| formula | system | theory | remark | molecular E_ads, negative for exothermic adsorption [eV] |
|---|---|---|---|---|
| a-HfO2 (6.7 OH/nm²) | tetrakis(dimethylamido)hafnium adsorbed on a full inhibitor layer of acetic acid (bound by AcOH + OH* → C2H3O2* + H2O; 6.7 per nm²), less one molecule per cell,, 1.19 nm² periodic slab model | r2SCAN+rVV10 | not checked against measurements; one patch of a glass that a learned potential made | -1.18 |